First-principles data

PBEsol on rescaled r2SCAN geometries predicts that one O atom captured by the W monovacancy in trigonal W2C (P-31m) (remark: not checked against measurements) has a log10 of the vacancy concentration per host atom required to trap 50% of the O at 100 °C of -20.1, a log10 of the vacancy concentration per host atom required to trap 50% of the O at 400 °C of -11.2 and a log10 of the vacancy concentration per host atom required to trap 50% of the O at 800 °C of -7.1.
PBEsol on rescaled r2SCAN geometries gives one O atom captured by the N monovacancy in hexagonal Ta5N6 (P63/mcm) (remark: not checked against measurements; the real crystal is probably full of vacancies, unlike this ideal one) a log10 of the vacancy concentration per host atom required to trap 50% of the O at 100 °C of -64.8, a log10 of the vacancy concentration per host atom required to trap 50% of the O at 400 °C of -36.2 and a log10 of the vacancy concentration per host atom required to trap 50% of the O at 800 °C of -23.0.